lithium tetrafluoroaurate (C2/c) by r2SCAN, of the electrons alone → real part of the refractive index 1.594, optical anisotropy Δn 0.093
rubidium metazirconate (Cmcm) by r2SCAN, of the electrons alone, at long wavelengths → real part of the refractive index 1.739, optical anisotropy Δn 0.093
sodium metaborate (R-3c) by r2SCAN, of the electrons alone, at long wavelengths → real part of the refractive index 1.541, optical anisotropy Δn 0.109 [observed: refractive index 1.461 (at 589 nm, least principal value)]
Ba2HfTiO6 (Fm-3m) by PBEsol, of the electrons alone, at long wavelengths → real part of the refractive index 2.360, optical anisotropy Δn 0.000
wolframite-type indium orthoniobate by r2SCAN, of the electrons alone, at long wavelengths → real part of the refractive index 2.199, optical anisotropy Δn 0.106
sodium azide (I4/mcm) by r2SCAN, of the electrons alone, at long wavelengths → real part of the refractive index 1.645, optical anisotropy Δn 0.295 [observed: NaN3 (R-3m): refractive index 1.52 (along c), size of the birefringence 0.36 (at 589 nm)]
B3 K1 Na2 O6 (C2) by r2SCAN, of the electrons alone, at long wavelengths → real part of the refractive index 1.535, optical anisotropy Δn 0.107
Na2TiMo2O9 (P3c1) by r2SCAN, of the electrons alone, at long wavelengths → real part of the refractive index 2.313, optical anisotropy Δn 0.167
Ba2Sr2Ti3GeO12 (R-3m) by r2SCAN, of the electrons alone → real part of the refractive index 2.316, optical anisotropy Δn 0.016
Os1 S1 Se1 (Pmn2_1) by r2SCAN, of the electrons alone, at long wavelengths → real part of the refractive index 4.094, optical anisotropy Δn 0.403
Al1 F6 Mg1 Na1 (R3) by r2SCAN, of the electrons alone, at long wavelengths → real part of the refractive index 1.365, optical anisotropy Δn 0.000
Na2 Nb1 O6 Ta1 (P2_1/c) by r2SCAN, of the electrons alone, at long wavelengths → real part of the refractive index 2.268, optical anisotropy Δn 0.020
K2 Nb1 O6 Ta1 (Pm) by r2SCAN, of the electrons alone, at long wavelengths → real part of the refractive index 2.214, optical anisotropy Δn 0.060 [observed: KTa0.5Nb0.5O3 (alloy): refractive index 2.275 (film, at 488 nm)]
B2 F4 O2 Pb1 (P1) by r2SCAN, of the electrons alone, at long wavelengths → real part of the refractive index 1.622, optical anisotropy Δn 0.119
Ba2Bi4GeS10 (P42/mbc) by r2SCAN, of the electrons alone, at long wavelengths → real part of the refractive index 2.725, optical anisotropy Δn 0.105
O25 P1 Ta9 (P4/n) by r2SCAN, of the electrons alone, at long wavelengths → real part of the refractive index 2.114, optical anisotropy Δn 0.031
yttrium ultraphosphate (C2/c) by r2SCAN, of the electrons alone, at long wavelengths → real part of the refractive index 1.599, optical anisotropy Δn 0.017
Hg1 Mo1 O6 Sr2 (C2/m) by r2SCAN, of the electrons alone, at long wavelengths → real part of the refractive index 2.360, optical anisotropy Δn 0.080
Be1 F6 Hf1 (C2/c) by r2SCAN, of the electrons alone, at long wavelengths → real part of the refractive index 1.443, optical anisotropy Δn 0.044
Ag2 Lu1 O4 Sc1 (P2/m) by r2SCAN, of the electrons alone, at long wavelengths → real part of the refractive index 2.266, optical anisotropy Δn 0.077
TaO2(ClO2) (P21) by PBEsol, of the electrons alone, at long wavelengths → real part of the refractive index 2.154, optical anisotropy Δn 0.364
I1 O2 Ta1 (Cmcm) by r2SCAN, of the electrons alone → real part of the refractive index 2.483, optical anisotropy Δn 0.203
B-ditantalum pentoxide by r2SCAN, of the electrons alone, at long wavelengths → real part of the refractive index 2.270, optical anisotropy Δn 0.193 [observed: Ta2O5 (phase not stated): refractive index 2.24 (single crystal, at 514.5 nm)]
BeWO4 (F-43m) by r2SCAN, of the electrons alone, at long wavelengths → real part of the refractive index 1.532, optical anisotropy Δn 0.000
dirubidium trimolybdate (Pnma) by r2SCAN, of the electrons alone, at long wavelengths → real part of the refractive index 1.872, optical anisotropy Δn 0.275
Bi1 O6 Sb1 Ti1 (P-31c) by r2SCAN, of the electrons alone, at long wavelengths → real part of the refractive index 2.328, optical anisotropy Δn 0.070
delafossite LuAgO2 by r2SCAN, of the electrons alone, at long wavelengths → real part of the refractive index 2.199, optical anisotropy Δn 0.062
As1 H2 K1 (Imm2) by r2SCAN, of the electrons alone, at long wavelengths → real part of the refractive index 1.817, optical anisotropy Δn 0.207
As1 Cs14 F39 Zr7 (P3) by r2SCAN, of the electrons alone, at long wavelengths → real part of the refractive index 1.598, optical anisotropy Δn 0.169
CsLaO2 (R-3m) by r2SCAN, of the electrons alone, at long wavelengths → real part of the refractive index 1.949, optical anisotropy Δn 0.092
TlUVO6 (P21/c) by r2SCAN, of the electrons alone, at long wavelengths → real part of the refractive index 2.107, optical anisotropy Δn 0.221
Na2SO4·H2O (P2_1) by r2SCAN, of the electrons alone, at long wavelengths → real part of the refractive index 1.402, optical anisotropy Δn 0.026